Simulation summary

- Cs<sub>2</sub>CaPbH<sub>6</sub> [P4/mmm]: r2SCAN with independent particles and r2SCAN's gap electronic permittivity by independent particles 11.14, spread of the onset of absorption between polarisations 1.89 eV
- BaSnTeS [P4mm]: r2SCAN+rVV10 with independent particles and HSE06's gap electronic permittivity by independent particles 15.38, spread of the onset of absorption between polarisations 0.39 eV, limiting solar efficiency of a film 500 nm thick 23.2 %, absorption coefficient at 589 nm 76.05 per μm
- Te<sub>2</sub>Se [C2]: r2SCAN with independent particles and G0W0's gap electronic permittivity by independent particles 21.30, spread of the onset of absorption between polarisations 0.26 eV, limiting solar efficiency of a film 500 nm thick 25.3 %
- SnClF [P4/nmm]: r2SCAN+rVV10 with independent particles and HSE06's gap electronic permittivity by independent particles 4.88, Abbe number 18.2, spread of the onset of absorption between polarisations 0.01 eV, absorption coefficient at 589 nm 0.00 per μm